{"compound": "amorphous SiO2 with 1.4 free OH per nm²", "system": "ligand transfer O* + SOF2 → O-SOF* + F*, which hands F to a top Si atom (originally bonded to 4 O), 1.45 nm² cell", "method": "r2SCAN+rVV10", "remark": "one patch of a glass that a learned potential made; the site is in a strained three-membered ring; the surface is metastable, as it has a lower form", "atomic charge of the reacting Si atom at the transition state from Bader analysis [e]": 3.34, "atomic charge of the reacting O atom at the transition state from Bader analysis [e]": -1.54, "atomic charge of the reacting S atom at the transition state from Bader analysis [e]": 2.45, "atomic charge of the reacting F atom at the transition state from Bader analysis [e]": -0.72}